Calculated properties

SrAcBi6 in P4/mmm, tetragonal / r2SCAN+rVV10 / magnetic moment: 0.00 μB/atom
Sr7Al16GeSi16O64 in P1 / r2SCAN / magnetic moment: 0.00 μB/atom
Sc4S3 in Cmcm / r2SCAN / magnetic moment: 0.00 μB/atom
In3Te4 in R-3m, rhombohedral / optB86b-vdW / magnetic moment: 0.00 μB/atom